r²SCAN with HSE06 band edges gives cadmium on the sulfur site (Cd$_{\mathrm{S}}$) in cadmium beryllium sulfide CdBeS$_2$ in #33 (Wyckoff position 4a (0.05, 0.6, 0.66)) (remark: further charges may be stable) a unpaired electrons (charge +2) of 0.00, a unpaired electrons (charge +1) of 1, a unpaired electrons (charge 0) of 0.00 and a unpaired electrons (charge -1) of 1.
r²SCAN predicts that Mn migration by the interstitial mechanism in GaSb in F-43m (zinc-blende, charge +1, unpaired electrons: 4) has a migration barrier (in all three dimensions) of 0.19 eV.